compound	space group	system	functional	remark	result
alpha-gallium nitride	-	substitutional Ca on the Ga site, charge 0, spin 1/2, about Cs symmetry, nucleus: Ga with 4 N at 1.94 to 1.96 Å, 3.4 Å from the atom with the most spin, mean of 2 alike	r2SCAN on HSE06 geometries	-	atomic spin population (Voronoi partitioning) -0.002 electrons
HfZrO4	Pc	F on O's site next to W on Hf's site, polar orthorhombic phase, Hf and Zr in alternate (001) planes, charge 0, spin 3/2, on the O site with 2 Hf and 1 Zr at a mean 2.11 Å, about C1 symmetry, nucleus: Zr with 7 O at 2.04 to 2.25 Å, 3.35 Å from the atom with the most spin	HSE06	-	atomic spin population (Voronoi partitioning) 0.009 electrons; integrated s spin density inside the atomic PAW sphere 0.003 electrons; N_d↑ − N_d↓ in the atom's PAW sphere 0.006 electrons
monoclinic ZrO2	P21/c	Ga on Zr's site next to a vacancy of O, charge 0, spin 1/2, on the O site with 3 Zr at a mean 2.09 Å, about C1 symmetry, nucleus: Zr with 6 O at 2.04 to 2.26 Å, with the most spin	r2SCAN on HSE06 geometries	this charge is never the stable one	atomic spin population (Voronoi partitioning) 0.287 electrons
monoclinic hafnium oxide	-	defect pair of substitutional La on the Hf site and Li at an interstitial site, charge +2, spin 1, about C1 symmetry, nucleus: La with 7 O at 2.29 to 2.44 Å, part of the defect, 2.38 Å from the atom with the most spin	PBEsol on HSE06 geometries	-	atomic spin population (Voronoi partitioning) 0.046 electrons
hafnium silicate	I41/amd	defect pair of substitutional F on the O site and substitutional Y on the Hf site, charge -1, spin 1/2, about Cs symmetry, nucleus: F with 1 Si at 1.95 Å, 1 Hf at 2.34 Å and 1 Y at 2.34 Å, part of the defect, 1.95 Å from the atom with the most spin	PBEsol on HSE06 geometries	this charge is never the stable one	atomic spin population (Voronoi partitioning) 0.000 electrons
c-silicon	-	Rh at an interstitial site, charge +1, spin 1, about Td symmetry, nucleus: Si with 4 Si at 2.35 Å, 4.75 Å from the atom with the most spin, mean of 4 alike	PBEsol on HSE06 geometries	not a gapped ground state in this method	atomic spin population (Voronoi partitioning) 0.003 electrons
4H-silicon carbide	-	defect pair of substitutional vanadium on the Si site and a vacant C site, 4H polytype, charge +1, spin 1, on the hexagonal site of C and the hexagonal site of Si, about C3v symmetry, nucleus: Si with 4 C at 1.86 to 1.90 Å, 3.09 Å from the atom with the most spin, mean of 6 alike	DD-PBE0 on HSE06 geometries	-	atomic spin population (Voronoi partitioning) 0.008 electrons
cubic diamond (carbon)	-	Sn-vacancy complex, charge -1, spin 1/2, about C2h symmetry, nucleus: C with 4 C at 1.52 to 1.55 Å, 2.41 Å from the atom with the most spin, mean of 4 alike	r2SCAN on HSE06 geometries	-	atomic spin population (Voronoi partitioning) 0.011 electrons
w-aluminum nitride	-	substitutional Sr on the Al site, charge 0, spin 1/2, about Cs symmetry, nucleus: Al with 4 N at 1.85 to 1.90 Å, 1.9 Å from the atom with the most spin, mean of 2 alike	DD-PBE0 on HSE06 geometries	-	atomic spin population (Voronoi partitioning) -0.005 electrons
alpha-quartz germanium dioxide	-	defect pair of substitutional Hf on the Ge site and substitutional N on the O site, charge +1, spin 1, about C1 symmetry, nucleus: Hf with 4 O at 1.90 to 2.27 Å and 1 N at 2.35 Å, part of the defect, 2.35 Å from the atom with the most spin	HSE06	-	atomic spin population (Voronoi partitioning) -0.018 electrons; integrated s spin density inside the atomic PAW sphere -0.001 electrons; N_p↑ − N_p↓ in the atom's PAW sphere -0.001 electrons; N_d↑ − N_d↓ in the atom's PAW sphere -0.018 electrons
rutile tin dioxide	P42/mnm	defect pair of substitutional Nb on the Sn site and substitutional Zn on the Sn site, charge +1, spin 1, about C1 symmetry, nucleus: Sn with 6 O at 2.02 to 2.20 Å, 4.93 Å from the atom with the most spin	HSE06	-	atomic spin population (Voronoi partitioning) -0.007 electrons; integrated s spin density inside the atomic PAW sphere -0.003 electrons; N_p↑ − N_p↓ in the atom's PAW sphere -0.007 electrons; N_d↑ − N_d↓ in the atom's PAW sphere -0.002 electrons; f-orbital spin population in the atom's PAW sphere 0.001 electrons
cubic gallium arsenide	-	defect pair of a Ga-on-As antisite and H at an interstitial site, charge 0, spin 1/2, about Cs symmetry, nucleus: Ga with 3 As at 2.43 to 2.45 Å, 1 Ga at 2.57 Å and 1 H at 2.74 Å, 2.57 Å from the atom with the most spin	DD-PBE0 on HSE06 geometries	-	atomic spin population (Voronoi partitioning) 0.181 electrons
hexagonal lanthanum oxide	P-3m1	defect pair of substitutional Al on the La site and substitutional Ge on the La site, charge 0, spin 1/2, about C1 symmetry, nucleus: La with 7 O at 2.38 to 2.80 Å, 5.42 Å from the atom with the most spin	DD-PBE0 on HSE06 geometries	this charge is never the stable one	atomic spin population (Voronoi partitioning) 0.003 electrons
ZB indium phosphide	-	defect pair of a P-on-In antisite and a P-on-In antisite, charge +1, spin 1/2, about C1 symmetry, nucleus: In with 4 P at 2.54 to 2.67 Å, 2.55 Å from the atom with the most spin	PBEsol on HSE06 geometries	this charge is never the stable one	atomic spin population (Voronoi partitioning) 0.036 electrons
cubic yttrium oxide	-	defect pair of substitutional Ca on the Y site and substitutional Ca on the Y site, charge -1, spin 1/2, on the Y site with 6 O at a mean 2.28 Å and the Y site with 6 O at a mean 2.28 Å, about C1 symmetry, nucleus: Y with 6 O at 2.25 to 2.29 Å, 2.29 Å from the atom with the most spin	HSE06	this charge is never the stable one	atomic spin population (Voronoi partitioning) -0.011 electrons; integrated s spin density inside the atomic PAW sphere -0.002 electrons; N_p↑ − N_p↓ in the atom's PAW sphere -0.007 electrons; N_d↑ − N_d↓ in the atom's PAW sphere -0.013 electrons; f-orbital spin population in the atom's PAW sphere 0.001 electrons
β-silicon nitride	-	substitutional Pd on the Si site, charge -1, spin 3/2, about Cs symmetry, nucleus: Si with 4 N at 1.68 to 1.74 Å, 3.09 Å from the atom with the most spin	HSE06	the ground state is unsure	atomic spin population (Voronoi partitioning) 0.014 electrons; integrated s spin density inside the atomic PAW sphere -0.001 electrons; N_p↑ − N_p↓ in the atom's PAW sphere 0.002 electrons; N_d↑ − N_d↓ in the atom's PAW sphere 0.008 electrons
rock-salt magnesium oxide	-	substitutional Os on the Mg site, charge +2, spin 1, about D4h symmetry, nucleus: Os with 6 O at 1.98 to 2.05 Å, part of the defect and with the most spin	PBEsol on HSE06 geometries	-	atomic spin population (Voronoi partitioning) 1.345 electrons
α-alumina	-	defect pair of substitutional Hf on the Al site and H at an interstitial site, charge -1, spin 1/2, about C1 symmetry, nucleus: Hf with 1 H at 1.76 Å and 6 O at 2.07 to 2.21 Å, part of the defect and with the most spin	HSE06	-	atomic spin population (Voronoi partitioning) 0.584 electrons; integrated s spin density inside the atomic PAW sphere 0.003 electrons; N_p↑ − N_p↓ in the atom's PAW sphere 0.006 electrons; N_d↑ − N_d↓ in the atom's PAW sphere 0.592 electrons
sinoite (disilicon dinitride oxide)	-	defect pair of substitutional Al on the Si site and substitutional F on the O site, charge -1, spin 1/2, about C1 symmetry, nucleus: F with 1 Al at 1.84 Å and 1 Si at 1.93 Å, part of the defect, 1.93 Å from the atom with the most spin	HSE06	this charge is never the stable one	atomic spin population (Voronoi partitioning) 0.154 electrons; integrated s spin density inside the atomic PAW sphere 0.009 electrons; N_p↑ − N_p↓ in the atom's PAW sphere 0.102 electrons
α-germanium	-	substitutional Fe, at the measured lattice, charge -2, spin 2, about D2d symmetry, nucleus: Fe with 4 Ge at 2.40 Å, part of the defect and with the most spin	DD-PBE0 on HSE06 geometries	-	atomic spin population (Voronoi partitioning) 3.224 electrons
α-quartz SiO2	P3221	Ga on Si's site next to Ga on Si's site, charge -1, spin 1/2, about C1 symmetry, nucleus: Si with 4 O at 1.59 to 1.62 Å, 3.99 Å from the atom with the most spin	r2SCAN on HSE06 geometries	-	atomic spin population (Voronoi partitioning) 0.000 electrons